* NaLiTe in Pnma, (100) surface, 11.4 Å film: MACE-MPA-0 (machine-learned potential) surface energy 0.5 J/m²